{"compound": "three-coordinate oxygen vacancy neighboring tin and lanthanum in the polar HfO2 polymorph at a relative chemical potential Δμ(O) of −2 eV", "method": "VASP (PBEsol, Makov-Payne)", "depth of the first electron [eV]": 2.67, "relaxation energy of the first electron [eV]": 1.14, "correlation energy U [eV]": -0.195, "binding energy [eV]": 0.838}